{"formula": "Li4Ba2SrCaP4", "sg": "C2/m", "case": "-1.5% uniaxial strain along [100]", "xc": "PET-OMat-S (machine-learned potential)", "energy relative to the unstrained structure [meV/atom]": 0.847, "uniaxial stress (tension positive) [GPa]": -0.774}